BaSrPt8B2 (P6/mmm) by DFT-r2SCAN (remark: metallic, and in good metals electrons carry most of the heat) => bulk/shear modulus ratio 3.35, longitudinal wave speed c_L 3.98 km/s, v_t 1.84 km/s, average speed of sound 2.07 km/s, θ_Debye 240 K, κ_ph,min 0.65 W m-1 K-1
TlCr2OsO8 (Cmmm) by r2SCAN+U => net magnetization 0.00 μ_B/atom
MgZr2Co2 (P4/mbm) by DFT-r2SCAN => Zr 4d electron count per atom (filled states) 3.3, mean energy of the filled zirconium 4d states measured from the Fermi level -2.03 eV, Co 3d electron count per atom (filled states) 7.9, mean energy of the filled cobalt 3d states measured from the Fermi level -1.88 eV
V4O3F5 (Cm) by r2SCAN+U => m_n* at 4° to the bc-plane normal 0.80 m_e, effective mass m_n* for electrons 4° away from the c axis 4.4 m_e, effective electron mass in the b direction 8.2 m_e
BaAu2Zn (Pnma) by DFT-r2SCAN => mean Bader charge on barium atoms 1.31 e, mean Bader charge on gold atoms -0.81 e, mean Bader charge on zinc atoms 0.31 e
LaCoZn2 (R3m) by DFT-r2SCAN => Zn 3d electron count per atom (filled states) 9.9, mean energy of the filled zinc 3d states measured from the Fermi level -7.46 eV
LaIrZn (Pnma) by DFT-r2SCAN => calculated band gap with SOC 0.00 eV
Mg2ZrPt3 (P4/mmm) by DFT-r2SCAN => ρλ along the worst axis 17.7 ×10⁻¹⁶ Ω m²
monoclinic violet tungsten oxide by r2SCAN+U => ΔE_f -2.17 eV/atom [measured: formation enthalpy -13800 kJ/mol (monoclinic)]
zinc metasilicate (ZnSiO3) (Ibam) by DFT-r2SCAN => bulk modulus B 32.3 GPa [measured: ZnSiO3 (ilmenite): bulk modulus 216 GPa (K' assumed 4, static compression XRD)]
Ca2Pd4InGe3 (P-4m2) by DFT-r2SCAN => Ge 4s electron count per atom (filled states) 1.5, mean energy of the filled germanium 4s states measured from the Fermi level -8.85 eV, Ge 4p electron count per atom (filled states) 3.1, mean energy of the filled germanium 4p states measured from the Fermi level -3.17 eV
Nb2WSeS5 (Cm) by r2SCAN+rVV10 => unscreened intraband plasma energy 2.73 eV, smallest principal value of unscreened ħω_p 0.41 eV, lowest plasmon energy 1.04 eV, photon-energy span of the clear window above the plasmon 1.04 eV, solar absorptance α_s (opaque) 68 %, visible light transmittance of a 10 nm film 65 %
AgZn6Ga12 (R-3) by DFT-r2SCAN => calculated E_gap 0.00 eV
Ba2TiVS6 (P-3m1) by DFT-r2SCAN => dE_g/dP -17.1 meV/GPa, calculated dE_g/d ln V 0.86 eV, calculated slope of the minimum direct gap vs. ln(V/V_0) 0.76 eV, d ln μ/d ln V of the magnetic moment μ 1.17, bulk modulus B 50.1 GPa
Sc6Sn2CO (Fm-3m) by DFT-r2SCAN => G 73.8 GPa, modulus of elasticity 180 GPa, lateral contraction ratio ν 0.22, ρ_calc 4.95 g/cm^3, bulk modulus B 106 GPa, Ranganathan–Ostoja-Starzewski anisotropy index 0.00
ZnPtAsO6 (P-31c) by DFT-r2SCAN => ρλ along the worst axis 49.0 ×10⁻¹⁶ Ω m², spin polarization of the current -99 %
Se2Br (C2/m) by r2SCAN+rVV10 => energy above the convex hull 23 meV per atom, cohesion energy 2.34 eV/atom, ρ_calc 4.74 g/cm^3
IrCl4F6 (P21/c) by DFT-HSE06 => calculated smallest valence-to-conduction band separation at the same k-point 0.21 eV
LaPtZn2Si (Imm2) by DFT-r2SCAN => La 5d projected DOS at the Fermi level (states/eV per La atom) 0.95, La 4f projected DOS at the Fermi level (states/eV per La atom) 0.085, Pt 5d projected DOS at the Fermi level (states/eV per Pt atom) 0.29, Zn 3d projected DOS at the Fermi level (states/eV per Zn atom) 0.015, Si 3p projected DOS at the Fermi level (states/eV per Si atom) 0.38
Bi14WO24 (I4/m) by DFT-r2SCAN => Bi 6s projected DOS at the Fermi level (states/eV per Bi atom) 0.099, Bi 6p projected DOS at the Fermi level (states/eV per Bi atom) 0.038, W 5d projected DOS at the Fermi level (states/eV per W atom) 0.38, O 2p projected DOS at the Fermi level (states/eV per O atom) 0.23
Sr4MnSnO8 (P4/mmm) by r2SCAN+U => absolute value of the spin moment μ_S at the Mn site (SOC included) 2.61 Bohr magnetons
Sc3Ni2Al4 (P-6) by DFT-r2SCAN => Sc 3d electron count per atom (filled states) 1.9, mean energy of the filled scandium 3d states measured from the Fermi level -1.93 eV, Ni 3d electron count per atom (filled states) 8.9, mean energy of the filled nickel 3d states measured from the Fermi level -2.21 eV, Al 3p electron count per atom (filled states) 2.4, mean energy of the filled aluminum 3p states measured from the Fermi level -2.87 eV
SrCuTaS4 (P2_1/m) by r2SCAN+rVV10 shifted to the HSE06 gap => index of refraction for b-polarized light (589 nm) 2.39, 589 nm refractive index for polarization 4° off the c-axis 2.46, n (λ = 589 nm, E nearly ⊥ bc) 2.74
Ba2Pd5In4 (Fmmm) by DFT-r2SCAN => In 5p electron count per atom (filled states) 2.2, mean energy of the filled indium 5p states measured from the Fermi level -2.62 eV